Computed values

We ran r2SCAN on AgCuRh<sub>2</sub>Zr<sub>8</sub> (space group Pmmm) (1 + 1 superlattice) and found that its atomic volume is 20 A^3/atom. We ran PBEsol on RhNaSe<sub>2</sub> (space group R-3m) and found that its atomic volume is 20 A^3/atom.